First-principles data

With HSE06, we obtain for phosphorus replacing nitrogen next to a nitrogen interstitial in alpha-gallium mononitride (charge 0, spin 1/2, about Cs symmetry, nucleus: N with 1 P at 1.61 Å and 3 Ga at 1.89 to 2.18 Å, part of the defect, 1.61 Å from the atom with the most spin) an isotropic hyperfine parameter A_iso of ¹⁴N of 6.08 MHz, a ¹⁴N anisotropic hyperfine constant b (A∥ = a + 2b) of 8.77 MHz, a ¹⁴N NQCC of -2.70 MHz, an EFG asymmetry parameter η of 0.37, a Voronoi atomic spin population ρ of 0.142 electrons and a l = 0 projected spin population in the atom's PAW sphere of 0.004 electrons.